Within r²SCAN, Ga5AsSb4 [Cm] is found to have a reciprocal of the direction-averaged inverse hole effective mass of 0.060 mₑ. D022 VAl3 [I4/mmm] was studied in GGA-PBEsol (remark: without LO-TO splitting), where its highest phonon wavenumber at q = 0 (without LO–TO splitting) equals 392 cm^-1. tetragonal AsBa2K2P [P-4m2] was studied in r2SCAN+D3(BJ), where its computed Eg equals 1.39 eV. cubic OScZr3 [Pm-3m] was studied in PET-OMAD-S (machine-learned potential), where its volume equals 18.2 Å^3/atom.